Calculated properties

| Crystal | Space group | Case | Method | Remark | Result |
|---|---|---|---|---|---|
| CoCu$_{4}$Nb | F$\bar{4}$3m | (001) biaxial strain, ε = +1.5% | HSEsol | - | total energy per atom referenced to zero strain 5.509 meV/atom; direction-averaged in-plane stress σ$_{ip}$ (positive for tension) 4.795 GPa |
| AlAs$_{2}$Ga$_{4}$Sb$_{3}$ | Imm2 | (100) biaxial strain, ε = -2% | r2SCAN | - | total energy per atom referenced to zero strain 9.304 meV/atom; direction-averaged in-plane stress σ$_{ip}$ (positive for tension) -2.782 GPa |
| AgAuS$_{4}$SiZn | I$\bar{4}$ | (001) biaxial strain, ε = +1% | PET-OMAD-S (machine-learned potential) | - | total energy per atom referenced to zero strain 0.882 meV/atom; direction-averaged in-plane stress σ$_{ip}$ (positive for tension) 0.695 GPa |
| Si2CN4 | Aea2 | +0.5% uniaxial strain along [010] | r2SCAN | - | total energy per atom referenced to zero strain 0.404 meV/atom; σ (uniaxial, tension positive) 1.949 GPa |
| Sn3S | Pmm2 | +3% biaxial strain in the (001) plane, other dimensions held | r2SCAN | - | total energy per atom referenced to zero strain 18.30 meV/atom; direction-averaged in-plane stress σ$_{ip}$ (positive for tension) 3.365 GPa |
| Ga$_{4}$In$_{3}$P$_{3}$Sb$_{4}$ | R3m | uniaxial [0001] strain of +2.25%, laterally clamped | PBEsol | - | total energy per atom referenced to zero strain 4.530 meV/atom; σ (uniaxial, tension positive) 2.357 GPa |
| O$_{6}$Pb$_{2}$ScTa | P4/mbm | -3% uniaxial deformation along [100] | PBEsol | - | total energy per atom referenced to zero strain 8.517 meV/atom; σ (uniaxial, tension positive) -6.669 GPa |
| boron monophosphide | P6$_{3}$/mmc | (0001) biaxial strain, ε = +1.5% | GFN1-xTB (tight binding) | - | total energy per atom referenced to zero strain 12.10 meV/atom; direction-averaged in-plane stress σ$_{ip}$ (positive for tension) 7.290 GPa |
| MgPbSSe | R3m | +1.2% uniaxial strain along [0001] | PET-OMat-S (machine-learned potential) | - | total energy per atom referenced to zero strain 0.776 meV/atom; σ (uniaxial, tension positive) 0.892 GPa |
| β-gallium mononitride | - | -2.4% uniaxial deformation along [110] | Tersoff (force field) | - | total energy per atom referenced to zero strain 5.282 meV/atom; σ (uniaxial, tension positive) -6.135 GPa |
| CoPd | Pmma | (001) biaxial strain, ε = -3% | MEAM (force field) | - | total energy per atom referenced to zero strain 45.93 meV/atom; direction-averaged in-plane stress σ$_{ip}$ (positive for tension) -19.63 GPa |
| In5P2Bi2Sb | C2 | +1.5% biaxial strain in the (001) plane | PET-OMAD-S (machine-learned potential) | - | total energy per atom referenced to zero strain 2.853 meV/atom; direction-averaged in-plane stress σ$_{ip}$ (positive for tension) 0.973 GPa |
| RuSiZr | P$\bar{6}$2m | +4.5% uniaxial deformation along [11$\bar{2}$0] | MACE-MPA-0 (machine-learned potential) | - | total energy per atom referenced to zero strain 20.20 meV/atom; σ (uniaxial, tension positive) 8.840 GPa |
| NbW | Amm2 | +1.6% uniaxial strain along [001] | MACE-MPA-0 (machine-learned potential) | - | total energy per atom referenced to zero strain 2.527 meV/atom; σ (uniaxial, tension positive) 3.029 GPa |
| HfNi$_{4}$S$_{4}$ | I$\bar{4}$2m | (110) biaxial strain, ε = -0.5% | PET-MAD-S 1.6 (machine-learned potential) | - | total energy per atom referenced to zero strain 0.409 meV/atom; direction-averaged in-plane stress σ$_{ip}$ (positive for tension) -0.780 GPa |
| O$_{6}$TeW | Cmmm | (100) biaxial strain, ε = -1.6% | r2SCAN | - | total energy per atom referenced to zero strain 12.54 meV/atom; direction-averaged in-plane stress σ$_{ip}$ (positive for tension) -8.575 GPa |
| Rb2MgCdF6 | Fm-3m | +2% biaxial strain in the (001) plane | SevenNet-l3i5+D3(BJ) (machine-learned potential) | - | total energy per atom referenced to zero strain 4.858 meV/atom; direction-averaged in-plane stress σ$_{ip}$ (positive for tension) 2.392 GPa |
| Mg3BN3 | P4/mmm | +1.5% uniaxial strain along [001] | r2SCAN | - | total energy per atom referenced to zero strain 1.888 meV/atom; σ (uniaxial, tension positive) 3.960 GPa |
| Ag$_{3}$Al$_{2}$Sr | P6/mmm | -1.5% uniaxial deformation along [0001] | r²SCAN+rVV10 | doubtful | total energy per atom referenced to zero strain 1.871 meV/atom |
| FeGa$_{4}$Sc$_{2}$Sn$_{2}$ | I4/mmm | (001) biaxial strain, ε = -0.75% | LDA | - | total energy per atom referenced to zero strain 1.130 meV/atom; direction-averaged in-plane stress σ$_{ip}$ (positive for tension) -1.450 GPa |
| Cr$_{3}$Ni | Pm$\bar{3}$n | (001) biaxial strain, ε = +0.5% | MEAM (force field) | - | total energy per atom referenced to zero strain 0.929 meV/atom; direction-averaged in-plane stress σ$_{ip}$ (positive for tension) 2.429 GPa |
| SSe$_{3}$SnZr | - | free-standing 2D crystal, uniaxially strained in-plane by -1%, normal to a shortest lattice vector | LDA | - | total energy per atom referenced to zero strain 0.758 meV/atom; uniaxial stress as force per unit width (positive for tension) -0.566 N/m |
| Mg2SnSiAs4 | I-4 | -1% biaxial strain in the (100) plane | PET-MAD-S 1.6 (machine-learned potential) | - | total energy per atom referenced to zero strain 1.236 meV/atom; direction-averaged in-plane stress σ$_{ip}$ (positive for tension) -0.791 GPa |
| Ga2CrTeO8 | Cmmm | +2.4% biaxial strain in the (001) plane, other dimensions held | SevenNet-0 (machine-learned potential) | - | total energy per atom referenced to zero strain 11.49 meV/atom; direction-averaged in-plane stress σ$_{ip}$ (positive for tension) 6.613 GPa |